Calculated properties

crystal	symmetry	system	functional	interatomic distance d_Si–O from the defect Si, averaged over 4 adjacent O atoms [Å]
θ-Al2O3	C2/m	Si on Al's site, charge +1, Cs symmetry	HSE06 at r2SCAN's lattice	1.646